Calculated properties

- RhAl8 (space group I4/mmm), (100) surface, 16.8 Å film: DFT-r2SCAN DOS within ~0.2 eV of EF 0.429 states/eV per atom
- triclinic GeCr2VSe2S4 (space group #1): BEEF-vdW DOS within ~0.4 eV of EF 0.401 states/eV per atom, spin polarization near the Fermi level 61.30 %, largest single-site spin moment (m_max) 2.822 μB
- RuIr2Co2, (0001) film, about 10 Å thick (on the ordered crystal's own axes): DFT (LDA) magnetization M 0.5 Bohr magnetons per atom
- hafnium cobalt boride (Hf2Co6B), (111)-oriented film, thickness: approx. 9 Å, indexing: ordered cell: DFT-HSE06 DOS within ~0.2 eV of EF 0.222 states/eV per atom, spin polarization near the Fermi level -35.11 %, largest single-site spin moment (m_max) 1.655 μB
- trigonal Rh7Pt2 intermetallic (space group #162), (10-10) surface, t_film = 8.1 Å: DFT-PBEsol work function 5.0 eV
- Pt3AgCu8 (space group C2/m), (001) surface, 6.4 Å film: DFT-HSE06 calculated band gap 0.0 eV
- SnGeO4 (space group Cmmm), Se substituting for O (next to 2 Ge and 1 Sn), 1 in 16: DFT-PBEsol energy of substitution 4.8 eV
- MgNbCo2 (space group P4/mmm): DFT-PBEsol calculated band gap 0.0 eV